Simulation summary

MoNb2Se8Ta (Pmm2, orthorhombic), neutral point defect Mo(Se) (site 4 of 4), 24-atom cell, from the pure elements by MS-B86bl (remark: doubtful: it includes the strain energy of another functional's geometry) -> formation energy 3.97 eV
Ag7Au2InSn2 (P3m1, trigonal), neutral point defect V(Au) (next to 6 Ag and 6 Au), 48-atom cell, from the pure elements by SevenNet-l3i5 (machine-learned potential) -> formation energy 0.50 eV